{"formula": "gaseous MoCl4(NCMe)2", "case": "name: bis(acetonitrile)tetrachloromolybdenum", "xc": "ωB97M-V//ωB97X-D3(BJ)", "remark": "not checked against measurements; far from the other functionals", "vertical ionization potential [eV]": 8.02}
{"formula": "gaseous AlMe3(py)", "case": "name: trimethyl(pyridine)aluminium", "xc": "B2GP-PLYP-D3(BJ)//ωB97X-D3(BJ)", "remark": "not checked against measurements", "vertical ionization potential [eV]": 8.53, "adiabatic IP [eV]": 7.49, "electron affinity at the fixed neutral geometry [eV]": 0.22, "EA_adiab [eV]": 0.68, "vertical detachment energy (VDE) of the anion [eV]": 0.90}
{"formula": "gaseous BCl(OMe)", "case": "name: chloro(methoxo)boron", "xc": "CCSD(T)//ωB97X-D3(BJ)", "remark": "not checked against measurements", "vertical ionization potential [eV]": 8.30, "adiabatic IP [eV]": 6.59, "electron affinity at the fixed neutral geometry [eV]": 0.48, "EA_adiab [eV]": 0.98, "vertical detachment energy (VDE) of the anion [eV]": 1.62}
{"formula": "gaseous CoF(CO)3", "case": "name: tricarbonylfluorocobalt", "xc": "PBE0-D3(BJ)//ωB97X-D3(BJ)", "remark": "not checked against measurements; a ground state's spin is unsure", "vertical ionization potential [eV]": 8.85, "adiabatic IP [eV]": 8.29, "EA_adiab [eV]": 1.63}
{"formula": "gaseous Si(nPr)Cl2", "case": "name: dichloro(propyl)silicon", "xc": "CCSD(T)//ωB97X-D3(BJ)", "remark": "not checked against measurements", "vertical ionization potential [eV]": 8.22, "adiabatic IP [eV]": 7.03, "electron affinity at the fixed neutral geometry [eV]": 1.33, "vertical detachment energy (VDE) of the anion [eV]": 2.98}
{"formula": "gaseous IrOI2", "case": "name: diiodooxoiridium", "xc": "r2SCAN-D4//ωB97X-D3(BJ)", "remark": "not checked against measurements", "vertical ionization potential [eV]": 8.57, "EA_adiab [eV]": 2.71}
{"formula": "gaseous NbCl5(CO)", "case": "name: carbonylpentachloroniobium", "xc": "PBE0-D3(BJ)//ωB97X-D3(BJ)", "remark": "not checked against measurements", "vertical ionization potential [eV]": 10.45, "adiabatic IP [eV]": 9.86, "electron affinity at the fixed neutral geometry [eV]": 2.78, "EA_adiab [eV]": 3.28, "vertical detachment energy (VDE) of the anion [eV]": 3.60}
{"formula": "gaseous HfCl(OH)2", "case": "name: chlorodihydroxohafnium", "xc": "B2GP-PLYP-D3(BJ)//ωB97X-D3(BJ)", "remark": "not checked against measurements", "vertical ionization potential [eV]": 7.11, "adiabatic IP [eV]": 6.88, "electron affinity at the fixed neutral geometry [eV]": 0.64, "EA_adiab [eV]": 0.77, "vertical detachment energy (VDE) of the anion [eV]": 1.29}
{"formula": "gaseous Nb(SH)", "case": "name: (sulfanyl)niobium", "xc": "B2GP-PLYP-D3(BJ)//ωB97X-D3(BJ)", "remark": "not checked against measurements", "vertical ionization potential [eV]": 6.95, "adiabatic IP [eV]": 6.94}
{"formula": "gaseous InMe(SiMe3)", "case": "name: methyl(trimethylsilyl)indium", "xc": "CCSD(T)//ωB97X-D3(BJ)", "remark": "not checked against measurements", "vertical ionization potential [eV]": 6.25, "adiabatic IP [eV]": 5.41, "electron affinity at the fixed neutral geometry [eV]": 0.81, "EA_adiab [eV]": 1.41, "vertical detachment energy (VDE) of the anion [eV]": 1.74}
{"formula": "gaseous HNO3", "case": "name: nitric acid", "xc": "r2SCAN-D4//ωB97X-D3(BJ)", "remark": "this method's mean absolute error is over its lab check's limit", "vertical ionization potential [eV]": 12.09}
{"formula": "gaseous YEtCl2", "case": "name: dichloro(ethyl)yttrium", "xc": "r2SCAN-D4//ωB97X-D3(BJ)", "remark": "not checked against measurements", "vertical ionization potential [eV]": 8.71, "adiabatic IP [eV]": 7.82, "electron affinity at the fixed neutral geometry [eV]": 0.80, "electron affinity (adiabatic, anion rearranged) [eV]": 1.08, "vertical photodetachment energy of the anion in its rearranged form [eV]": 1.39}